DFT results

At the DFT-HSE06 level, Ag2HgSnSeS3 [Cm] shows a calculated least direct gap of 0.80 eV.
According to DFT-HSE06, double perovskite Ba2LuSbO6 has a formation energy of -2.75 eV per atom.
According to DFT-r2SCAN, a (1 0 0)-oriented surface of Ta3B2 [P4/mbm] has an adsorption energy of whole CH4 in r2SCAN of -0.30 eV.
According to DFT-HSE06, CdIn2Se4 [P-42m] has a calculated least direct gap of 1.82 eV and a calculated band gap with spin-orbit coupling of 1.69 eV. When it is measured, the smallest direct gap is 1.64 eV (α, optical absorption) and the band gap is 1.55 eV (α, indirect, photoconductivity).
According to DFT-r2SCAN, a (0 1 1)-oriented surface of K2ZrO3 [Pnma] has a surface energy of 0.42 J/m².
At the DFT-HSE06 level, Ag5Se3 [C2/m] shows a calculated band gap of 0.00 eV.
According to r2SCAN+rVV10, Sc5HfN5 [C2/m] has a density of 5.74 g/cm³, an energy above competing phases of 28 meV/atom, a cohesive energy of 6.74 eV/atom and a states at Fermi level of 0.28 per eV per atom.
At the DFT-r2SCAN level, the (20-21) surface of PrPt5 [P6/mmm] shows a surface energy of 1.71 J/m².
According to DFT-r2SCAN, a (1 1 1)-oriented surface of Hf2Zr2O [P4/mmm] has a work function of 4.25 eV.
At the r2SCAN+rVV10 level, Zn2SnO4 [Pbam] shows a shear modulus of 65 GPa and a Young's modulus of 172 GPa.
At the r2SCAN+rVV10 level, AgZnGaTe3 [Cc] shows a volume of 29.5 Å³ per atom.
At the DFT-r2SCAN level, a (1 1 0)-oriented surface of Cu5Zn8 [I-43m] shows a work function of 4.71 eV.
At the DFT-r2SCAN level, Fe14AlSi [P4/mmm] shows a largest atomic moment of 2.94 μB, a magnetisation of 2.24 T, a size of the spin polarisation at Fermi level of 39 % and a lead of parallel spins over the best other order of 75 meV per magnetic atom.
At the DFT-r2SCAN level, Co14Au [P42/mnm] shows a net magnetic moment of 1.76 μB per atom.
According to DFT-r2SCAN, KCu7S4 [P1] has a shear modulus of 21 GPa and a Young's modulus of 57 GPa.
According to DFT-r2SCAN, the (11-20) surface of MgZnO2 [P3m1] has an ionization potential of 5.83 eV.
At the DFT-r2SCAN level, a (1 0 0)-oriented surface of Cs2RbYF6 [Fm-3m] (remark: perhaps lowered by a distortion) shows a surface energy of 0.30 J/m².
According to r2SCAN+rVV10, Cd3Te2S [Fdd2] has a formation energy of -0.59 eV per atom.
At the DFT-r2SCAN level, Pr2Ni10H [Cmm2] (no spin) (remark: 4f levels left out) shows a calculated band gap of 0.00 eV.
At the DFT-r2SCAN level, Pt7RuN16 [R-3] shows a bulk modulus of 307 GPa.
According to DFT-r2SCAN, HfTaPd6 [P63/mmc] has a bulk modulus of 211 GPa.
According to the study of adsorption in HSE06+D4 (starting from r2SCAN's structures), a (1 1 2)-oriented surface of Pd4Se [P-421c] has an adsorption energy of C by HSE06+D4 of 2.26 eV.
At the DFT-r2SCAN level, the neutral oxygen vacancy (VO) in cobalt blue (CoAl2O4) (O-rich) shows a formation energy of 6.45 eV.
According to DFT-r2SCAN, MgTiGa2 [P4/mmm] has a volume of 16.7 Å³ per atom.